Simulation summary

amorphous ZrSiO<sub>4</sub> with one added Co atom (charge +2, mean over cells) was studied in DD-PBE0 on r2SCAN geometries (remark: not checked against measurements; a learned potential made the glass), where its barrier to migrate 10 Å from its lowest site equals 1.85 eV.
Within PBEsol on r2SCAN geometries, an extra Ni atom in organosilicate glass (SiCOH) with one methyl group to each Si (charge 0, mean over cells) (remark: not checked against measurements; the glass is a bond-switching model) is found to have a barrier to migrate 10 Å from its lowest site of 1.05 eV.
amorphous Al<sub>2</sub>O<sub>3</sub> with one added Fe atom (charge +2, mean over cells) was studied in HSE06 on r2SCAN geometries (remark: not checked against measurements; a learned potential made the glass; the glass settles at the lowest site, which raises the barrier), where its barrier to migrate 10 Å from its lowest site equals 2.83 eV.
amorphous Ta<sub>2</sub>O<sub>5</sub> with one added Rh atom (charge 0, mean over cells) was studied in HSE06 on r2SCAN geometries (remark: not checked against measurements; a learned potential made the glass), where its barrier to migrate 10 Å from its lowest site equals 1.17 eV.
an extra rhodium atom in a bond-switched, ordinary-density glassy SiO<sub>2</sub> model (charge 0, mean over cells) was studied in HSE06 on r2SCAN geometries (remark: not checked against measurements; the glass is a bond-switching model), where its barrier to migrate 10 Å from its lowest site equals 1.12 eV.
Within r2SCAN+rVV10 on r2SCAN geometries, an excess Be atom dissolved in fluorosilicate glass (SiOF) at 7% F (charge 0, mean over cells) (remark: not checked against measurements; the glass is a bond-switching model; charge or spin leaves the guest in some cells; a lower path may be missing) is found to have a barrier to migrate 10 Å from its lowest site of 3.59 eV.
amorphous Al<sub>3</sub>O<sub>3</sub>N with one added Ga atom (charge +1, mean over cells) was studied in DD-PBE0 on r2SCAN geometries (remark: not checked against measurements; a learned potential made the glass; a lower path may be missing), where its barrier to migrate 10 Å from its lowest site equals 2.88 eV.
amorphous TiSi<sub>2</sub>O<sub>6</sub> with one added Co atom (charge 0, mean over cells) was studied in r2SCAN (remark: not checked against measurements; a learned potential made the glass; charge or spin leaves the guest in some cells), where its barrier to migrate 10 Å from its lowest site equals 0.97 eV.